When PbGe3Sn2S2Se4 [Amm2] is calculated with PBEsol, the ΔEf is -0.33 eV/atom.

When AlBNAs [Amm2, orthorhombic] is calculated with r2SCAN+rVV10, the ΔEf is -0.65 eV/atom.

When SnNi6Hf [P-6m2, hexagonal] is calculated with r2SCAN, the ΔEf is -0.27 eV/atom.

We ran r2SCAN on ordered Cs0.5K0.5MgP [P4mm, tetragonal] and found that its volume per atom is 27.6 Å³ per atom.

We ran r2SCAN+D3(BJ) on GaRbSbH [P3m1, trigonal] (remark: doubtful: it includes the strain energy of another functional's geometry) and found that its ΔEf is -0.42 eV/atom.

When ordered Mg0.25Cd0.75O [Pmmm, orthorhombic] is calculated with r2SCAN, the lattice parameter a is 3.233 Å, the unit cell dimension b is 4.614 Å, the c lattice constant is 6.560 Å, the theoretical density is 7.219 g cm⁻³ and the average nearest-neighbor distance ⟨dNN⟩ is 2.252 Å.

We ran r2SCAN on CoPtF6 [R-3] (+1.6% biaxial strain in the (10-10) plane, other dimensions held) (remark: without LO-TO splitting) and found that its ω_max(Γ) is 554 cm⁻¹.

We ran HSEsol on AlIn2Zr3 [P4/mmm, tetragonal] and found that its density of states within about 0.2 eV of the Fermi energy is 0.506 states/eV per atom.

We ran r2SCAN+D3(BJ) on Mo2WS5Te [P3m1, trigonal] (ε_biax = +1% in the (0001) plane) and found that its softest optical mode frequency at q = 0 (negative if unstable) is 23.09 cm⁻¹.

When ZnGe3O4 [Pmm2, orthorhombic] is calculated with MS-PBEl, the CBM effective mass is 0.67 m_0.

We ran HSEsol on MnP-type tungsten phosphide [Pnma, orthorhombic] and found that its density of states within about 0.2 eV of the Fermi energy is 0.288 states/eV per atom.

We ran r2SCAN on BiVZr [I4/mmm, tetragonal] (constrained to the ZrVSb lattice) and found that its softest optical mode frequency at q = 0 (negative if unstable) is 76.86 cm⁻¹.